1. bond scission in Mo(NH2)(CO)* to give Mo(CO)* and NH2* on a β-Mo2N(001) slab terminated by Mo and N atoms: harmonic transition-state theory on RPBE//rev-vdW-DF2 log10 of the forward rate constant in s⁻¹ at 200 °C 1.4, log10 of the forward rate constant in s⁻¹ at 300 °C 3.5, log10 of the forward rate constant in s⁻¹ at 400 °C 4.9, log10 k_b (s⁻¹ per site, unit coverages) at 300 °C 10.2
2. substrate-free ZrO2 film with a thickness of 5 cation layers, cut parallel to the (111) plane of the polar Pca21 crystal, polar axis: c, adsorbed NH3: 3 per face, cell area: 46 Å²: one-shot HSE06 on r²SCAN+rVV10 orbitals and geometries (remark: not checked against measurements; the lowest empty level may be a vacuum state; sensitive to the arrangement of H; the k-mesh can miss a band edge) electron affinity χ of the positively poled surface 0.66 eV, EA of the negatively polarized surface 1.97 eV, calculated band gap (counting any surface states) 3.21 eV
3. Mg and W co-doped wurtzite GaN (6.25% and 2.08% of cation sites, respectively), relaxed lattice parameters and positions (zero stress), one Ga44Mg3WN48 SQS, no configurational averaging: GGA-PBEsol (remark: not checked against measurements) unit-cell parameter a 3.201 angstrom, c 5.196 angstrom
4. amorphous indium gallium zinc oxide with an atomic ratio of In:Ga:Zn = 2:3:1, Ga atom (bonded to 4 O; 2.81 Å from the defect) at an O vacancy holding one H (charge -1; as H on metal; the missing O was bonded to 1 In and 2 Ga; nearest metals Ga at 1.8 Å, Ga at 1.8 Å, In at 2.1 Å, Ga at 3.6 Å and Ga at 3.6 Å): r²SCAN (remark: such values missed their lab check; a learned potential made the glass; it may ionize in a larger cell; metals trap two of the electrons, and in HSE06 such forms are almost never as stable as charge +1) nuclear quadrupole coupling constant C_Q of ⁷¹Ga 13.0 MHz, asymmetry η_Q of the quadrupole coupling tensor 0.24
5. InGaZnO4 (P2/m), Sn on Ga's site next to a vacancy of O, Ga and Zn ordered in rows, charge +1, on the O site with 2 Ga at 1.88 to 2.15 Å and 2 Zn at 1.97 Å, atom: Zn with 4 O at 1.96 to 2.23 Å, 2.0 Å from the defect: r²SCAN ΔSCF (remark: such values missed their lab check, which had only other elements) Zn 2p core-level shift relative to the perfect crystal 0.76 eV, initial-state Zn 2p binding-energy shift with respect to the pristine crystal 1.22 eV, final-state contribution to the Zn 2p core-level shift relative to the perfect crystal -0.46 eV
6. silicon (100)-(2×1) surface in which every dimer carries one OH group and one hydrogen atom (OH always on the same side of the row), reaction O-H* + MoO2Cl2 → O-MoO2Cl* + HCl at a full inhibitor layer of (dimethylamino)trimethylsilane (bound by SiMe3(NMe2) + H* → SiC3H9* + C2H7N; 3.4 per nm²), less one molecule per cell,, 1.18 nm² supercell: optB88-vdW//r²SCAN+rVV10 (remark: not checked against measurements; an unconfirmed saddle) E_TS relative to the separated reactants -0.03 eV, activation barrier relative to the adsorbed state 0.86 eV, TS energy on the inhibited surface relative to that on the uninhibited surface, each at its best site 0.23 eV
7. Cu(111) (clean surface), reaction HexSH → SH* + C6H13* (HexSH = hexanethiol), in-plane cell area 0.88 nm², pressure of the gas 10 Pa: transition-state theory on rev-vdW-DF2//r²SCAN+rVV10 (remark: this method missed its lab check on sticking probabilities; crowded by its periodic images; with estimated vibrations) log10 of the rate constant from the adsorbed state in s⁻¹ at 250 °C 3.6
8. the gas-phase dissociation MoO2HCl → MoO2Cl + H: PBE0-D3(BJ)//ωB97X-D3(BJ) (remark: not checked against measurements) dissociation energy at 0 K 2.86 eV
9. sphalerite-type GaN with Ti occupying 18.8% of the cation sublattice and compensating vacancies occupying 6.25% of it, relaxed lattice parameters and positions (zero stress), one Ga36Ti9N48 SQS, no configurational averaging: HSE06 on r²SCAN+rVV10 geometries (remark: not checked against measurements) valence band offset relative to the wurtzite phase (anion-aligned) 0.11 eV, conduction-band offset relative to the wurtzite phase, aligned at the anions -0.28 eV
10. cubic Y2O3 (Ia-3), Sb on Y's site, charge -2, on the Y site with 6 O at 2.25 to 2.33 Å, atom: O with 3 Y at 2.12 to 2.22 Å, 3.4 Å from the defect: r²SCAN ΔSCF (remark: such values missed their lab check) O 1s core-level shift relative to the perfect crystal -1.33 eV, initial-state O 1s binding-energy shift with respect to the pristine crystal -1.26 eV, final-state contribution to the O 1s core-level shift relative to the perfect crystal -0.07 eV
11. dissociative (e,2e) reaction of gas-phase HfF3(NH3) leading to neutral HfF2(NH3) and the F⁺ ion: PBE0-D3(BJ)//ωB97X-D3(BJ) (remark: not checked against measurements; the spin-orbit correction may lower a closed shell slightly too much) reaction threshold energy from thermochemistry at 0 K 24.13 eV
12. Zr adatom on free-standing 1H-WS2 monolayer with a W monovacancy: r²SCAN+rVV10 (remark: this method missed its lab check) maximum binding energy over all sites, relative to the free atom (positive = bound) 13.46 eV, most favourable site energy per Zr atom relative to bulk Zr -7.51 eV, ΔE_min (ref. adatom on pristine sheet) -11.24 eV
13. isolated system of one neutral germanium atom and one neutral strontium atom, lowest-energy electronic solution found: scalar-relativistic r²SCAN energy gap between the two lowest electronic configurations found at 2.2 Å 0.38 eV, energy gap between the two lowest electronic configurations found at 2.4 Å 0.17 eV, energy gap between the two lowest electronic configurations found at 2.6 Å 0.28 eV
14. Ti adatom on freestanding 1L-WS2 (2H, biaxial strain ε = +4%): rev-vdW-DF2 (remark: such values missed their lab check) ε(2+/+) − E_v -0.43 eV, E_c − ε(2+/+) 1.43 eV, charge-state transition energy E(+2/+1) on the absolute vacuum scale -6.16 eV, ε(+/0) − E_v -0.22 eV, E_c − ε(+/0) 1.23 eV, charge-state transition energy E(+1/0) on the absolute vacuum scale -5.96 eV
15. an isolated pair of neutral N and Ga atoms, lowest electronic state found, head-on collision, by centre-of-mass energy: scalar-relativistic r²SCAN (remark: not checked against measurements) minimum approach distance at an energy of 1 eV 1.409 angstrom, minimum approach distance at an energy of 3 eV 1.327 angstrom, minimum approach distance at an energy of 10 eV 1.178 angstrom, minimum approach distance at an energy of 30 eV 0.994 angstrom, minimum approach distance at an energy of 100 eV 0.758 angstrom, minimum approach distance at an energy of 300 eV 0.557 angstrom
16. gaseous MgH(NHMe), name: hydrido(methylamido)magnesium: binary-encounter-Bethe (BEB) theory on Hartree-Fock orbitals with an ωB97M-V threshold (remark: not checked against measurements) total cross section for ionization by electron impact at 70 eV 8.99 Å², total cross section for ionization by electron impact at 100 eV 8.50 Å², total cross section for ionization by electron impact at 200 eV 6.49 Å², total cross section for ionization by electron impact at 500 eV 3.70 Å², total cross section for ionization by electron impact at 1000 eV 2.21 Å²
17. an isolated pair of neutral Co and I atoms, lowest electronic state found, relative to the separate atoms: scalar-relativistic ωB97M-V (remark: not checked against measurements) potential energy of interaction with the atoms 2.2 Å apart -2.391 eV
18. silicon–chlorine bond cleavage by HF in aqueous media on a halogen-etched silicon surface modeled as a Si(SiH3)3–Cl cluster, 3 additional explicit water molecules, 1 M etchant, associative mechanism: B3LYP-D4/C-PCM (remark: this method missed its lab check; rough, as its top isn't a saddle; a lower path may exist) Gibbs free energy at 25 °C of the upper point relative to the lower point (points taken from the ωB97M-V barrier) 68.3 kJ mol⁻¹
19. fragmentation of gaseous TaH2Cl2⁺ to TaHCl2⁺ and a neutral H atom: ωB97M-V//ωB97X-D3(BJ) (remark: not checked against measurements) dissociation energy D_0 3.06 eV
20. Si2H6/RuSi(110) (CsCl-type, Ru/Si-terminated): RPBE//rev-vdW-DF2 (remark: the same calculation in rev-vdW-DF2 missed its lab check on binding energies; an adsorbate has partly split) adsorption Gibbs free energy ΔG_ads(T, p) at T = 200 °C and p = 10 Pa, harmonic approximation -0.44 eV, adsorption Gibbs free energy ΔG_ads(T, p) at T = 300 °C and p = 10 Pa, harmonic approximation -0.17 eV, adsorption Gibbs free energy ΔG_ads(T, p) at T = 400 °C and p = 10 Pa, harmonic approximation 0.10 eV
21. the reaction SiF3* → SiF2* + F* on Si-terminated CoSi2(111): optB88-vdW//rev-vdW-DF2 (remark: the same calculation in rev-vdW-DF2 missed its lab check) activation energy from the adsorbed reactant 0.70 eV
22. gaseous ZrCpCl2⁻, triplet, anion of: dichloro(cyclopentadienyl)zirconium: B2GP-PLYP-D3(BJ)//ωB97X-D3(BJ) (remark: a ground state's spin is unsure) electronic energy of the singlet state with respect to the triplet state 0.01 eV
23. wz-Al0.75Sc0.25N with a cation-site B concentration of 8.33%, relaxed lattice parameters and positions (zero stress), one Al32Sc12B4N48 SQS, no configurational averaging: r²SCAN+rVV10 c-axis longitudinal acoustic velocity with piezoelectric stiffening 9.36 km s⁻¹
24. the gas-phase dissociation InCl3(NMe3)⁺ (in loosely held pieces) → InCl2(NMe3)⁺ + Cl: ωB97M-V//ωB97X-D3(BJ) (remark: not checked against measurements) dissociation energy D_0 1.87 eV